Simulation summary

Cu₂In (Cmcm, no. 63), +1% biaxial strain parallel to (001)
functional: PBEsol
lowest zone-centre optic mode frequency (negative when imaginary): 76.67 cm-1

GdOBr (gadolinium oxybromide) (P4/nmm, no. 129)
functional: SevenNet-0 (machine-learned potential)
E_form: -2.11 eV per atom